Calculated properties

(101) surface of α-cristobalite SiO$_{2}$ with a single-silanol density of 4.9 nm⁻², C atom (in C4H10GaO3; bonded to 2 H, O and C) of the adsorbed product of the step O-GaEt2* + O3 → O-GaEt(CH2CH2-OOOH)* (earlier: GaEt3 binds at O-H and loses Et as C2H6), coverage 0.61 per nm² | r²SCAN+rVV10 (remark: the product may have lower forms) | min. C-H bond distance: 1.09 Å | longest C–H bond: 1.10 Å | d_C-O: 1.44 Å | d_C-C: 1.52 Å | height above the topmost non-hydrogen atom of the adsorbate-free surface: 1.9 Å
polar orthorhombic hafnium(IV) oxide in No. 29, Si-vacancy pair (SiHf–VO), charge -1, spin 1/2, on the O site with 3 Hf at a mean 2.10 Å, about C1 symmetry, nucleus: O with 3 Hf at 2.02 to 2.09 Å, 3.05 Å from the atom with the most spin | PBEsol on HSE06 geometries (remark: the electron may be partly the host's own; the sign means little, as η is near 1) | ¹⁷O quadrupolar coupling constant C$_{Q}$: -0.95 MHz
Si(100)-2×1 fully covered by H-Si-Si-H dimers, one impact of a neutral 5 eV H atom, incident along the normal, on a line that passes 1.92 Å from Si 1.2 Å below the top and 0.14 Å from Si 2.5 Å below the top, slab at 0 K, depths below the host's highest atom, negative above it | r²SCAN molecular dynamics (remark: one trajectory, not a mean) | ΔE$_{pot}$(t = 12.9 fs): 4.52 eV | ΔE$_{pot}$(t = 13.2 fs): 4.58 eV | ΔE$_{pot}$(t = 18 fs): -0.57 eV | ΔE$_{pot}$(t = 24.4 fs): 0.36 eV | ΔE$_{pot}$(t = 31.1 fs): 0.52 eV | ΔE$_{pot}$(t = 35.6 fs): 0.57 eV
β-Si3N4(0001) with 6.0 NH2 and 6.0 NH per nm², C atom (in C5HF6O2, which has no bond to the surface; bonded to O and 2 C; one of 2 alike) of reacted hexafluoroacetylacetone (enol) (split into C5HF6O2 (with no bond to the surface) and H (on N)), coverage 0.67 per nm² | PBEsol ΔSCF on r²SCAN+rVV10 geometries (remark: not checked against measurements; other products may be lower; less sure, as electrons probably drifted into a level that the hole pulls down) | core-level C 1s binding-energy shift (relative to C bonded to O and 2 C in gaseous Hhfac, a mean over 2 such atoms): -3.40 eV
bare (110)-oriented molybdenum surface, surface Mo atom (bonded to 10 Mo, and to 4 C of the adsorbate; 0.2 Å above the adsorbate-free surface's top heavy atom) beside intact adsorbed CpH, coverage 0.89 per nm² | RPBE ΔSCF on r²SCAN+rVV10 geometries (remark: its lab check passed, but had no case like this) | Mo 3d5/2 binding energy (referenced to the Fermi level, calibrated to one measured line): 228.00 eV | XPS chemical shift of Mo 3d5/2 from the substrate component: 0.11 eV